We ran r²SCAN+rVV10 on amorphous Si75K25 oxide (remark: a learned potential made the glass; the cells have voids) and found that its mean Born charge (K) is 1.16 e, its mean Born charge (O) is -1.58 e and its mean Born charge (Si) is 3.04 e.